First-principles data

EAM (force field) run on Co-Ni compound CoNi5 [#65] finished: bulk modulus = 152 GPa
r2SCAN meta-GGA run on Ti-V-Pt compound TiV5Pt2 [#115] finished: bulk modulus = 225 GPa